Hg₃Ca [P6₃/mmc]
functional: DFT (r2SCAN)
volume: 24.6 Å³ per atom

SbOBr [P4/nmm]
functional: HSE06+D3
net moment: 0.00 μB per atom

MnP-type NiSi [Pnma], (011) slab
functional: DFT (r2SCAN)
remark: on (011), nearest to Si
barrier to splitting adsorbed H2O in r2SCAN: 0.36 eV
transition-state energy for splitting H2O in r2SCAN: -0.127 eV

CrY₆Ge₂S₁₄ [P1]
functional: r2SCAN+rVV10
electrons' distance to the next band at their edge: 0.34 eV
holes' least distance to the next band, among the states near their edge: 1.17 eV
hole mass in the lightest direction: 5.49 mₑ
hole mass in the heaviest direction: 25.41 mₑ
distance from the holes' edge to the other spin's: 1.86 eV
holes' distance to the next band at their edge: 1.42 eV

GaCdAgTe₃ [I4̄2d]
functional: r2SCAN+rVV10
calculated band gap: 0.76 eV

InHg₂CuS₄ [I4̄]
functional: DFT (r2SCAN)
volume: 23.4 Å³ per atom

Al₂IrMn [P4/mmm]
functional: DFT (r2SCAN)
largest atomic moment: 2.91 μB
magnetisation: 0.57 T
size of the spin polarisation at Fermi level: 24 %
lead of parallel spins over the best other order: 22 meV per magnetic atom

Ni₁₁Ge₂Te₄ [P4mm]
functional: r2SCAN+rVV10
remark: the magnetic order is undecided
net moment: 0.02 μB per atom

AlMn₆Ge [P4/mmm]
functional: DFT (r2SCAN)
net moment: 0.69 μB per atom

Ag8Mg3Ga4IrF28 [Pm]
functional: HSEsol
net moment: 0.02 μB per atom

SnTi₃O₈ [P2/m], (100) slab
functional: DFT (r2SCAN)
surface energy: 1.09 J/m²

Ca₂SrF₆ [I4/mmm]
functional: hybrid DFT (HSE06)
calculated least direct gap: 9.32 eV

SnCd₃Li₃ [P6₃/m]
functional: RPBE
remark: −0.53 eV and −1.33 eV on other faces
adsorption energy of OH by RPBE: -0.98 eV

MgZr2Te4 [P-1]
functional: DFT (r2SCAN)
net moment: 0.00 μB per atom

Ce₃AsS₃ [P2₁3], (100) slab
functional: RPBE
adsorption energy of N by RPBE: -0.19 eV

Ni₃Sc₂Ge₅ [Cmc2₁]
functional: DFT (r2SCAN)
calculated band gap: 0.00 eV

Ga₂GeO₆H₂ [Pna2₁]
functional: DFT (r2SCAN)
energy of formation: -1.73 eV per atom

CuSbAs₂ [P2₁/c]
functional: DFT (r2SCAN)
shear modulus: 30 GPa
Young's modulus: 77 GPa

La9Co2In3 [P-3m1]
functional: r2SCAN, harmonic
lowest optical phonon at Γ (negative if imaginary) by r2SCAN: -43 cm⁻¹
highest phonon at Γ without the LO shift by r2SCAN: 165 cm⁻¹
lowest phonon among the waves that double the cell (negative if imaginary) by r2SCAN: -47 cm⁻¹
most imaginary phonon (negative, or 0 if there is none) by r2SCAN: -47 cm⁻¹
top of the phonon spectrum by r2SCAN: 169 cm⁻¹

AuPd₃Mg₂ [Cmmm], (131) slab
functional: RPBE
adsorption energy of H by RPBE: -0.414 eV
adsorption energy of CO by RPBE: -1.12 eV
adsorption energy of H less that of CO by RPBE: 0.71 eV

Zr₃Hf₂N₄ [C2/m], (201) slab
functional: DFT (r2SCAN)
surface energy: 1.74 J/m²

Pt₃Y₄ [I4̄3d]
functional: DFT-PBEsol
density: 9.75 g/cm³
energy above competing phases: 51 meV/atom
states at Fermi level: 0.41 per eV per atom

CrVGeC [P3̄m1], no spin
functional: DFT (r2SCAN)
energy of formation: -0.22 eV per atom

Sn6GeO8 [F-43m]
functional: r2SCAN+rVV10
bulk modulus: 41 GPa

rhombohedral WLaN₃, (123̄2) slab
functional: HSE06, as a correction to r2SCAN+rVV10
remark: from the mean of two unlike faces
ionisation energy by HSE06: 5.07 eV
electron affinity by HSE06: 3.15 eV

VRh₂Te₂ [Pnma]
functional: r2SCAN+rVV10
energy of formation: -0.38 eV per atom

Bi₄ZnLa₂ [P4̄m2]
functional: r2SCAN+rVV10
volume: 30.4 Å³ per atom

LaP₇ [P2₁/c], Ca atom occupying a La lattice site
functional: the study of a defect (r2SCAN, against HSE06's band edges)
defect's formation energy in mid-gap, under the growth that favours it: 0.68 eV

Sr6Bi3O [Cmc21]
functional: r2SCAN+rVV10
density: 4.96 g/cm³
energy above competing phases: 147 meV/atom
cohesive energy: 3.58 eV/atom
states at Fermi level: 0.40 per eV per atom

ordered BeTe₀.₀₆₂₅Se₀.₄₃₇₅S₀.₅ [I4̄2m]
functional: r2SCANh
net moment: 0.00 μB per atom

Ga₂Ca₃O₆ [P2₁/c]
functional: DFT (r2SCAN)
mean surface energy of the equilibrium shape: 1.00 J/m²
share of the equilibrium shape on its main form of face: 22 %
flatness of the equilibrium shape: 1.243
elongation of the equilibrium shape: 1
sphericity of the equilibrium shape: 0.93
formation energy of a 5 nm particle: -2.554 eV per atom

Mo2PtAs [C2/m]
functional: DFT (r2SCAN)
calculated band gap: 0.00 eV